HSE06 + SOC predicts that conduction electrons in YScN2 (R-3m, No. 166) has a peak relaxation-time-normalized power factor at 300 K of 9.7 ×10¹⁰ W/(m K² s), a peak relaxation-time-normalized power factor at 600 K of 26 ×10¹⁰ W/(m K² s) and a peak relaxation-time-normalized power factor at 900 K of 47 ×10¹⁰ W/(m K² s). r²SCAN+U and HSE06 gives NiMn2SnO6 (P1, No. 1) (remark: signs depend on the cell's orientation) a piezoelectric strain coefficient d11 of -0.1 pC/N, a piezoelectric strain coefficient d12 of -0.6 pC/N, a piezoelectric strain coefficient d13 of 0.2 pC/N, a piezoelectric strain coefficient d14 of 2.7 pC/N, a piezoelectric strain coefficient d15 of 0.1 pC/N and a piezoelectric strain coefficient d16 of -2.6 pC/N.